formula	symmetry	theory	remark	result
SrPdCl4	I4/mcm	TM	-	formation energy -1.58 eV/atom
tetragonal BaCu<sub>2</sub>O<sub>2</sub>	I4<sub>1</sub>/amd, No. 141	PBEsol	-	formation energy -1.37 eV/atom
tetragonal Ru<sub>2</sub>FePd<sub>5</sub>	I4/mmm, No. 139	HSE06	not the ground state; doubtful	Hill-averaged shear modulus G<sub>H</sub> 67.00 GPa; Young's modulus (Voigt–Reuss–Hill average) 177.9 GPa; elastic tensor component C<sub>11</sub> 205.6 GPa; elastic tensor component C<sub>12</sub> 130.8 GPa; elastic tensor component C<sub>13</sub> 162.9 GPa; elastic tensor component C<sub>33</sub> 261.5 GPa
monoclinic Ca<sub>2</sub>ZnO<sub>2</sub>I<sub>2</sub>	C2/m, No. 12	HSE06	-	calculated E<sub>gap</sub> 4.11 eV
ZnSiN2	R3m	r²SCAN+D4	-	m<sub>h</sub>* (harmonic average over directions) 0.690 m0
monoclinic Zn<sub>2</sub>SnSeS<sub>3</sub>	Cm, No. 8	r²SCAN	-	calculated E<sub>gap</sub> 1.94 eV
tetragonal Ba<sub>2</sub>CaRuSe<sub>6</sub>	I4/m, No. 87	PBEsol	-	net magnetization 0.02 μB/atom
K2NiF4-type Ba<sub>2</sub>ZrO<sub>4</sub>	-	HSE06	-	calculated E<sub>gap</sub> 4.58 eV
tetragonal Hf<sub>4</sub>CN<sub>3</sub>	I4/mmm, No. 139	PBEsol	-	elastic tensor component C<sub>33</sub> 590.9 GPa; elastic tensor component C<sub>44</sub> 149.7 GPa; Poisson's ratio (Hill) 0.226; longitudinal sound velocity v<sub>l</sub> (polycrystalline) 6.156 km/s; transverse acoustic velocity v<sub>T</sub> in polycrystalline form 3.662 km/s; Debye temperature from elastic constants 532.9 K
hexagonal Al<sub>2</sub>CN<sub>2</sub>O<sub>2</sub>	P6<sub>3</sub>/mmc, No. 194	PBEsol	-	formation energy -1.59 eV/atom
orthorhombic La<sub>2</sub>Se<sub>3</sub>	Fddd, No. 70	SOGGA11	-	V/N 36.3 A^3/atom
tetragonal CaSn<sub>2</sub>S<sub>3</sub>	I4/mmm, No. 139	r²SCAN	-	m<sub>h</sub>* (harmonic average over directions) 0.084 m0